formula	symmetry	theory	calculated lowest direct G₀W₀ quasiparticle gap including SOC [eV]	calculated G0W0+SOC direct–fundamental gap difference [eV]
Y$_2$O$_3$	R-3c, no. 167	G0W0 from r2SCAN (with r2SCAN's spin-orbit coupling added)	6.65	0.06